Computed values

At the r2SCAN+rVV10 level, the etch step (*O)3Si(CH3) + HCl(g) → (*O)2SiCl(CH3) + *OH (HCl breaking the Si-O back bond) on α-cristobalite SiO2(101) with 4.9 single silanols per nm² (1.63 nm² cell) (remark: charges from the smooth valence density) shows a Bader charge QB (reacting O, TS) of -1.54 e, a Bader charge QB (reacting Si, TS) of 3.02 e, a Bader charge QB (reacting Cl, TS) of -0.71 e and a Bader charge QB (reacting H, TS) of 0.68 e.